Computed values

According to DFT (PBEsol), a single Ga adatom on the Ru(0001) surface (remark: the same calculation in r2SCAN+rVV10 missed its lab check on metal adatoms) has an adsorption energy referenced to the isolated gas-phase atom (negative if bound) of -3.949 eV.
According to r2SCAN+rVV10, a single Nb adatom on the Pd(111) surface (remark: this method missed its lab check on metal adatoms; the slab's magnetism may be an artefact) has an adsorption energy referenced to the isolated gas-phase atom (negative if bound) of -5.998 eV.
According to RPBE, one Au adatom on strained Cu(100) (εxx = εyy = +1.5%) (remark: the same calculation in r2SCAN+rVV10 missed its lab check on metal adatoms) has an adsorption energy referenced to the isolated gas-phase atom (negative if bound) of -2.688 eV.
According to r2SCAN+rVV10, a Mg monomer on bare AlN(10-10) (remark: this method missed its lab check on metal adatoms) has an adsorption energy referenced to the isolated gas-phase atom (negative if bound) of -1.534 eV.
According to rev-vdW-DF2, a Mg monomer on bare GaN(10-10) (remark: the same calculation in r2SCAN+rVV10 missed its lab check on metal adatoms; the adatom is metastable, as it's lower once it enters or rearranges the surface) has an adsorption energy referenced to the isolated gas-phase atom (negative if bound) of -1.622 eV.
At the r2SCAN+rVV10 level, one Ir adatom on strained Ag(111) (εxx = εyy = +1.5%) (remark: this method missed its lab check on metal adatoms; functionals disagree on its spin) shows an adsorption energy referenced to the isolated gas-phase atom (negative if bound) of -3.328 eV.
At the r2SCAN+rVV10 level, a single molybdenum adatom on Ta(110) whose surface layer is a quarter Mn (remark: this method missed its lab check on metal adatoms; the clean slab's structure differs between functionals; the added element's arrangement is assumed) shows an adsorption energy referenced to the isolated gas-phase atom (negative if bound) of -5.032 eV.
At the rev-vdW-DF2 level, a single Cr adatom on monolayer 1T-ZrS2 (remark: the same calculation in r2SCAN+rVV10 missed its lab check on metal adatoms; a closer site of lower spin may have been missed) shows an adsorption energy referenced to the isolated gas-phase atom (negative if bound) of -3.064 eV.
At the DFT (PBEsol) level, a single C adatom on the W(211) surface (remark: not checked against measurements) shows an adsorption energy referenced to the isolated gas-phase atom (negative if bound) of -8.156 eV.
At the r2SCAN+rVV10 level, one Ti adatom on strained Pt(111) (εxx = εyy = +3%) (remark: this method missed its lab check on metal adatoms; the slab's magnetism may be an artefact) shows an adsorption energy referenced to the isolated gas-phase atom (negative if bound) of -6.930 eV.
At the r2SCAN+rVV10 level, a lone Cr adatom on an octahedrally coordinated (1T) HfS2 monolayer (remark: this method missed its lab check on metal adatoms; may depend on the cell and k-mesh) shows an adsorption energy referenced to the isolated gas-phase atom (negative if bound) of -2.424 eV.
According to RPBE, a single Pt adatom on the Ir(100) surface (remark: the same calculation in r2SCAN+rVV10 missed its lab check on metal adatoms) has an adsorption energy referenced to the isolated gas-phase atom (negative if bound) of -5.091 eV.
According to rev-vdW-DF2, a single Pt adatom on bare TaC(100) (remark: the same calculation in r2SCAN+rVV10 missed its lab check on metal adatoms) has an adsorption energy referenced to the isolated gas-phase atom (negative if bound) of -5.067 eV.
At the RPBE level, a single Cl adatom on the Au(111) surface (remark: not checked against measurements) shows an adsorption energy referenced to the isolated gas-phase atom (negative if bound) of -2.120 eV.
At the RPBE level, a B monomer on bare ZrN(100) (remark: not checked against measurements; the program warned about an electronic state) shows an adsorption energy referenced to the isolated gas-phase atom (negative if bound) of -4.878 eV.
At the r2SCAN+rVV10 level, one Ti adatom on strained Mo(110) (εxx = εyy = +1.5%) (remark: this method missed its lab check on metal adatoms) shows an adsorption energy referenced to the isolated gas-phase atom (negative if bound) of -4.840 eV.
According to HSE06+D3(BJ)//r2SCAN+rVV10, an isolated tin adatom on the clean (0001) face of alpha-phase Al2O3 (remark: the same calculation in r2SCAN+rVV10 missed its lab check on metal adatoms) has an adsorption energy referenced to the isolated gas-phase atom (negative if bound) of -1.921 eV.
At the DFT (PBEsol) level, an Ag monomer on bare MgO(100) (remark: the same calculation in r2SCAN+rVV10 missed its lab check on metal adatoms) shows an adsorption energy referenced to the isolated gas-phase atom (negative if bound) of -0.629 eV.
According to HSE06+D3(BJ)//r2SCAN+rVV10, a single Os adatom on the diamond(111)–H surface at full termination, one H per top C site (remark: the same calculation in r2SCAN+rVV10 missed its lab check on metal adatoms; the adatom is metastable, as it's lower once it enters or rearranges the surface; it has partly or wholly broken a bond of the surface) has an adsorption energy referenced to the isolated gas-phase atom (negative if bound) of -1.382 eV.
At the HSE06+D3(BJ)//r2SCAN+rVV10 level, a single Ge adatom on bare GaAs(110) (remark: not checked against measurements) shows an adsorption energy referenced to the isolated gas-phase atom (negative if bound) of -2.703 eV.
At the r2SCAN+rVV10 level, a single Pt adatom on Ti(0001) under 1.5% of biaxial compression (remark: this method missed its lab check on metal adatoms) shows an adsorption energy referenced to the isolated gas-phase atom (negative if bound) of -7.201 eV.
At the RPBE level, one Mn adatom on strained Rh(111) (εxx = εyy = +1.5%) (remark: the same calculation in r2SCAN+rVV10 missed its lab check on metal adatoms) shows an adsorption energy referenced to the isolated gas-phase atom (negative if bound) of -3.087 eV.
At the RPBE level, one Co adatom on strained Al(111) (εxx = εyy = +3%) (remark: the same calculation in r2SCAN+rVV10 missed its lab check on metal adatoms; the adatom is metastable, as it's lower once it enters or rearranges the surface; it's partly embedded in the top layer) shows an adsorption energy referenced to the isolated gas-phase atom (negative if bound) of -3.619 eV.
According to rev-vdW-DF2, a Cl monomer on bare RuAl(110) (remark: not checked against measurements) has an adsorption energy referenced to the isolated gas-phase atom (negative if bound) of -3.698 eV.
At the HSE06+D3(BJ)//r2SCAN+rVV10 level, a single Pt adatom on Si(111), with one F on each top Si atom (remark: the same calculation in r2SCAN+rVV10 missed its lab check on metal adatoms; the adatom is metastable, as it's lower once it enters or rearranges the surface; it lies within the top layers, so is no ordinary adatom; an idealized termination) shows an adsorption energy referenced to the isolated gas-phase atom (negative if bound) of -4.704 eV.
At the rev-vdW-DF2 level, a single Ni adatom on one-layer MoSe2 (remark: the same calculation in r2SCAN+rVV10 missed its lab check on metal adatoms; the program warned about an electronic state) shows an adsorption energy referenced to the isolated gas-phase atom (negative if bound) of -3.010 eV.
At the HSE06+D3(BJ)//r2SCAN+rVV10 level, a single Sb adatom on one-layer WSe2 (remark: not checked against measurements) shows an adsorption energy referenced to the isolated gas-phase atom (negative if bound) of -0.493 eV.
At the DFT (PBEsol) level, a single Au adatom on Zr(0001) (remark: the same calculation in r2SCAN+rVV10 missed its lab check on metal adatoms) shows an adsorption energy referenced to the isolated gas-phase atom (negative if bound) of -4.695 eV.
At the r2SCAN+rVV10 level, an isolated Na adatom on clean β-Mo2N(001) (remark: this method missed its lab check on metal adatoms; the slab's magnetism may be an artefact) shows an adsorption energy referenced to the isolated gas-phase atom (negative if bound) of -1.633 eV.
According to rev-vdW-DF2, one V atom adsorbed on θ-TaN(0001) with NH occupying every site of the next N layer (remark: the same calculation in r2SCAN+rVV10 missed its lab check on metal adatoms; an idealized termination) has an adsorption energy referenced to the isolated gas-phase atom (negative if bound) of -4.461 eV.
At the RPBE level, Re/NiSi(010) (single adatom, clean surface, Pnma setting with b shortest) (remark: the same calculation in r2SCAN+rVV10 missed its lab check on metal adatoms; probably depends on the cell's size; the thin slab distorts; the surface is metastable, as it has a lower form) shows an adsorption energy referenced to the isolated gas-phase atom (negative if bound) of -6.172 eV.